DFT results

Task: estimate the DFT-r2SCAN result for Mo2P (Amm2).
Answer: net moment 0.0 μB/atom

Task: estimate the r2SCAN+rVV10 result for CaSnSe2 (R-3m).
Answer: net moment 0.0 μB/atom

Q: What does DFT-HSE06 give for lead bismuth oxyiodide (PbBiO2I) (Imma)?
A: The net moment is 0.0 μB/atom.

Q: What does vdW-DF3-opt2 give for PdZr2S4 (Pm)?
A: The net moment is 0.0 μB/atom.

Task: estimate the DFT-r2SCAN result for LiPt2Cu (P6_3/mmc).
Answer: net moment 0.0 μB/atom

Task: estimate the DFT-PBEsol result for potassium niobium oxide (KNbO3) (Pnma).
Answer: net moment 0.0 μB/atom

Q: What does DFT-r2SCAN give for Si17N21 (C2/m)?
A: The net moment is 0.0 μB/atom.

Q: What does r2SCAN+rVV10 give for RaGa2Ge2 (I4/mmm)?
A: The net moment is 0.0 μB/atom.